Calculated properties

1. (101) surface of α-cristobalite SiO<sub>2</sub> with 4.9 Q³ silanols/nm², band of the O-H stretch of weakly hydrogen-bonded OH bonded to Si (one mode per cell) at the reacting site after the step O-HfCl3* + H2Se → O-HfCl2(SeH)* + HCl (earlier: HfCl4 binds at O-H and loses Cl as HCl), computational cell 1.6 nm² in area: PBEsol (remark: not checked against measurements; the product may have lower forms; rough, from few k-points) infrared band strength per cell, summed over the two in-plane axes 1500 km/mol
2. Si(100)-(2×1):H with one H bonded to each Si of every dimer, band of the bend of CH bonded to two C (mixed with the C-C stretch of CH bonded to two C; bend of CH bonded to two C and Si; the 4th highest in wavenumber of 7 such; one mode per cell) at the reacting site after the step Si-H* + CoCp2 → Si-C5H5* + CoH(C5H5), computational cell 1.2 nm² in area: r2SCAN+rVV10 (remark: not checked against measurements; the product may have lower forms) integrated IR absorption intensity per cell, polarised along the surface normal 1.9 km/mol
3. β-Si3N4(0001) with 6.0 NH2 and 6.0 NH per nm², band of the N-H stretch of hydrogen-bonded NH bonded to two Si (one mode per cell) at the reacting site after the step N-H* + Si(nPr)(OMe)3 → N-Si(nPr)(OMe)2* + MeOH, 1.5 nm² cell: rev-vdW-DF2 (remark: not checked against measurements; the product may have lower forms) integrated IR absorption intensity per cell, polarised along the surface normal 54 km/mol
4. hydroxylated (-111)-oriented monoclinic HfO<sub>2</sub> surface with 2.3 × 10¹⁴ terminal and 2.3 × 10¹⁴ bridging OH per cm², band of the Hf-O stretch of OH bonded to two Hf (the lower in wavenumber of 2 such; one mode per cell) at the reacting site after the step O-H* + HfCl4 → O-HfCl3* + HCl, computational cell 1.3 nm² in area: r2SCAN+rVV10 (remark: not checked against measurements; the product may have lower forms; less sure, as it couples to atoms that were held) integrated IR absorption intensity per cell, polarised along the surface normal 4.7 km/mol
5. a-InGaZnO<sub>4</sub> terminated by OH at an areal density of 6.9 nm⁻², band of the symmetric C-H stretch of CH3 bonded to C (2 modes per cell) at the reacting site after the step O-AlMe(OiPr)* + H2O → O-Al(OH)(OiPr)* + CH4 (earlier: AlMe2(OiPr) monomer binds at O-H and loses Me as CH4), computational cell 1.2 nm² in area: PBEsol (remark: not checked against measurements; one small patch, and a learned potential made the glass; the product may have lower forms; rough, from few k-points) infrared band strength per cell, summed over the two in-plane axes 17 km/mol
6. hydroxylated α-Al2O3(0001), with 15.3 bridging OH per nm², band of the Al-O stretch of OH bonded to two Al and Hf (mixed with the motion of the slab's own bonds; antisymmetric Al-O stretch of OH bonded to two Al; the lower in wavenumber of 2 such; one mode per cell) at the reacting site before the step O-H* + (O)2HfCl2* → (O)3HfCl* + HCl (earlier: HfCl4 binds at O-H and loses Cl as HCl, then the grafted group loses Cl as HCl to another O-H), 1.4 nm² cell: PBEsol (remark: not checked against measurements; less sure, as it couples to atoms that were held; rough, from few k-points) infrared band strength per cell, summed over the two in-plane axes 0.2 km/mol